Computed values

r2SCAN on r2SCAN+rVV10 geometries predicts that intact adsorbed HfCl4 on α-cristobalite SiO2(101) with OSiMe3 and OH coverages of 2.4 and 2.4 nm⁻² (surface concentration Γ = 0.61 nm⁻²) (remark: one of several forms of this termination) has a vacuum level with the adsorbate relative to that of the adsorbate-free surface of 0.49 eV.